r2SCAN+rVV10 gives a surface Al atom (bonded to 6 Ni and 2 Al, and to O of the adsorbate; 0.2 Å above the adsorbate-free surface's top heavy atom) beside intact adsorbed iPrOH on bare NiAl(110) surface (coverage 1.08 per nm²) a shortest bond length Al-Ni of 2.50 Å, a longest bond length Al-Ni of 2.66 Å, a shortest bond length Al-Al of 2.87 Å, a longest bond length Al-Al of 2.89 Å and a bond length Al-O (to the adsorbate) of 1.98 Å.